First-principles data

| Formula | System | Functional | Remark | O 1s XPS binding energy shift (initial-state approximation) referenced to the mean of all O sites in the defect-free film [eV] | Initial-state contribution to the O 1s binding energy shift, referenced to the same atom with no defect present [eV] |
|---|---|---|---|---|---|
| a-InGaZnO₄ model prepared by cooling at 270 K/ps | O atom (neighbours Ga at 1.88 Å (which has 3 O), Zn at 2.07 Å (4 O), In at 2.34 Å (6 O), In at 2.39 Å (5 O); 2.88 Å from the defect) at an O vacancy holding one H (charge +1; as H on metal; the missing O was bonded to 1 In and 2 Ga; nearest metals Ga at 1.8 Å, Ga at 2.0 Å, In at 2.5 Å, In at 3.2 Å and Zn at 3.2 Å) | r2SCAN | not checked against measurements; a learned potential made the glass; includes a lasting rearrangement of the glass; without the cell's charged background, about 0.2 eV higher per unit of positive charge; with the core hole its sign may differ | 0.69 | 1.39 |